DFT results

Calculations on Ra2GeO4 [I4/mmm] with DFT (PBEsol) yield a calculated lowest direct band-gap energy E_dir of 2.588 eV. With r2SCAN meta-GGA, we obtain for a neutral Cr vacancy in CrFe4Ir [F-43m] (24-atom cell) (remark: doubtful: the cells may be in different spin or electronic states, so their differences needn't come from the stated change) a D(E) averaged from about 0.4 eV below to about 0.4 eV above EF of 1.205 states/eV per atom, a DOS spin polarization near EF of 16.58 %, a net spin magnetization integrated over the cell of 46.06 Bohr magnetons and a highest spin magnetic moment among all atomic sites of 2.590 Bohr magnetons.